{"compound": "monoclinic CaAu3Sn3", "space_group": "No. 11", "system": "(010) face, 4.7 Å thick film", "method": "DFT-r2SCAN", "mean nearest-neighbour (NN) spacing [Å]": 2.772, "film thickness (nucleus to nucleus) [Å]": 3.630, "minimum interatomic distance [Å]": 2.725}
{"compound": "tetragonal MoCr3Rh4", "space_group": "No. 139", "system": "(100) face, 5.6 Å thick film", "method": "DFT-PBEsol", "remark": "not the ground state; doubtful", "mean nearest-neighbour (NN) spacing [Å]": 2.575, "film thickness (nucleus to nucleus) [Å]": 3.731, "minimum interatomic distance [Å]": 2.543}
{"compound": "RaAg2SiSe4", "space_group": "I222", "system": "(001) surface, 12.5 Å film", "method": "DFT-r2SCAN", "mean nearest-neighbour (NN) spacing [Å]": 2.504, "film thickness (nucleus to nucleus) [Å]": 11.16, "minimum interatomic distance [Å]": 2.282}
{"compound": "trigonal PtCu4Ga", "space_group": "No. 164", "system": "(10-10) face, 3.6 Å thick film", "method": "DFT-r2SCAN", "mean nearest-neighbour (NN) spacing [Å]": 2.398, "film thickness (nucleus to nucleus) [Å]": 2.465, "minimum interatomic distance [Å]": 2.332}
{"compound": "tetragonal Ta4Mn", "space_group": "No. 87", "system": "(110) face, 15.3 Å thick film", "method": "DFT-r2SCAN", "mean nearest-neighbour (NN) spacing [Å]": 2.649, "film thickness (nucleus to nucleus) [Å]": 13.73, "minimum interatomic distance [Å]": 2.488}
{"compound": "monoclinic Sn2HfF8", "space_group": "No. 12", "system": "free-standing 2D crystal, number of layers: 2", "method": "rVV10", "mean nearest-neighbour (NN) spacing [Å]": 2.073, "geometric thickness (center to center of the outermost atoms) [Å]": 7.996, "average spacing between neighboring layers [Å]": 4.958}
{"compound": "CaY2O2", "space_group": "I4/mmm", "system": "(100) surface, 9.7 Å film", "method": "DFT-r2SCAN", "mean nearest-neighbour (NN) spacing [Å]": 2.458, "film thickness (nucleus to nucleus) [Å]": 7.783, "minimum interatomic distance [Å]": 2.150}
{"compound": "ZrTa2NbN4", "space_group": "P4mm", "system": "(110) surface, 4.4 Å film", "method": "DFT-r2SCAN", "mean nearest-neighbour (NN) spacing [Å]": 2.164, "film thickness (nucleus to nucleus) [Å]": 2.610, "minimum interatomic distance [Å]": 2.128}
{"compound": "orthorhombic W7Ag", "space_group": "No. 65", "system": "(010) face, 4.4 Å thick film", "method": "DFT-r2SCAN", "mean nearest-neighbour (NN) spacing [Å]": 2.614, "film thickness (nucleus to nucleus) [Å]": 2.487, "minimum interatomic distance [Å]": 2.449}
{"compound": "tetragonal Hf4CuP", "space_group": "No. 124", "system": "(101) face, 4.0 Å thick film", "method": "DFT-r2SCAN", "mean nearest-neighbour (NN) spacing [Å]": 2.634, "film thickness (nucleus to nucleus) [Å]": 2.611, "minimum interatomic distance [Å]": 2.540}
{"compound": "UPdSn", "space_group": "P63/mmc", "system": "(10-10) surface, 4.3 Å film", "method": "DFT-PBEsol", "mean nearest-neighbour (NN) spacing [Å]": 2.749, "film thickness (nucleus to nucleus) [Å]": 2.975, "minimum interatomic distance [Å]": 2.706}
{"compound": "CeCuOTe", "space_group": "P4/nmm", "system": "(100) surface, 6.0 Å film", "method": "DFT-PBEsol", "mean nearest-neighbour (NN) spacing [Å]": 2.362, "film thickness (nucleus to nucleus) [Å]": 4.572, "minimum interatomic distance [Å]": 2.201}
{"compound": "La2AuCu", "system": "film with its surfaces parallel to the (110) planes, slab thickness of about 8 Å, indexed in the ordered cell, Au atoms nearest the surface replaced with Hg", "method": "DFT-PBEsol", "mean nearest-neighbour (NN) spacing [Å]": 2.813, "geometric thickness (center to center of the outermost atoms) [Å]": 6.582, "distance from a substituted site to the nearest host atom in the film [Å]": 2.583}
{"compound": "monoclinic Pd2In", "space_group": "No. 12", "system": "(110) face, 3.7 Å thick film", "method": "DFT-r2SCAN", "mean nearest-neighbour (NN) spacing [Å]": 2.678, "film thickness (nucleus to nucleus) [Å]": 2.608, "minimum interatomic distance [Å]": 2.643}
{"compound": "tetragonal NbW", "space_group": "No. 129", "system": "(001) face, 19.4 Å thick film", "method": "DFT-r2SCAN", "mean nearest-neighbour (NN) spacing [Å]": 2.764, "film thickness (nucleus to nucleus) [Å]": 17.64, "minimum interatomic distance [Å]": 2.731}
{"compound": "orthorhombic Ca8Mg2In", "space_group": "No. 44", "system": "(100) face, 8.2 Å thick film", "method": "DFT-r2SCAN", "mean nearest-neighbour (NN) spacing [Å]": 3.294, "film thickness (nucleus to nucleus) [Å]": 6.014, "minimum interatomic distance [Å]": 3.145}
{"compound": "tetragonal FeCo2Pt", "space_group": "No. 119", "system": "(100) face, 5.4 Å thick film", "method": "DFT-r2SCAN", "mean nearest-neighbour (NN) spacing [Å]": 2.527, "film thickness (nucleus to nucleus) [Å]": 3.743, "minimum interatomic distance [Å]": 2.459}
{"compound": "Ca3Mg2Zn2", "system": "film with its surfaces parallel to the (100) planes, slab thickness of about 11 Å, indexed in the ordered cell, Mg atoms nearest the surface replaced with In", "method": "DFT-PBEsol", "mean nearest-neighbour (NN) spacing [Å]": 2.830, "geometric thickness (center to center of the outermost atoms) [Å]": 8.746, "distance from a substituted site to the nearest host atom in the film [Å]": 2.754}
{"compound": "tetragonal LaIrRhSnP", "space_group": "No. 129", "system": "(100) face, 8.2 Å thick film", "method": "DFT-r2SCAN", "mean nearest-neighbour (NN) spacing [Å]": 2.568, "film thickness (nucleus to nucleus) [Å]": 7.068, "minimum interatomic distance [Å]": 2.298}
{"compound": "monoclinic HfZrTiTe6", "space_group": "No. 8", "system": "free-standing 2D crystal, number of layers: 2", "method": "r2SCAN+D3(BJ)", "mean nearest-neighbour (NN) spacing [Å]": 2.828, "geometric thickness (center to center of the outermost atoms) [Å]": 10.32, "average spacing between neighboring layers [Å]": 6.736}
{"compound": "Fe2Co2Pd", "system": "film with its surfaces parallel to the (101) planes, slab thickness of about 11 Å, indexed in the ordered cell, Co atoms nearest the surface replaced with Ir", "method": "DFT-PBEsol", "mean nearest-neighbour (NN) spacing [Å]": 2.416, "geometric thickness (center to center of the outermost atoms) [Å]": 10.20, "distance from a substituted site to the nearest host atom in the film [Å]": 2.410}
{"compound": "rhombohedral MgZr2N", "space_group": "No. 160", "system": "(11-20) face, 4.9 Å thick film", "method": "DFT-r2SCAN", "mean nearest-neighbour (NN) spacing [Å]": 2.375, "film thickness (nucleus to nucleus) [Å]": 3.174, "minimum interatomic distance [Å]": 2.067}
{"compound": "cubic Ca8Rh", "space_group": "No. 225", "system": "(111) face, 19.1 Å thick film", "method": "DFT-r2SCAN", "mean nearest-neighbour (NN) spacing [Å]": 3.002, "film thickness (nucleus to nucleus) [Å]": 16.00, "minimum interatomic distance [Å]": 2.707}
{"compound": "Fe2NiP", "space_group": "I-4", "system": "(100) surface, 8.9 Å film", "method": "DFT-r2SCAN", "mean nearest-neighbour (NN) spacing [Å]": 2.253, "film thickness (nucleus to nucleus) [Å]": 8.957, "minimum interatomic distance [Å]": 2.136}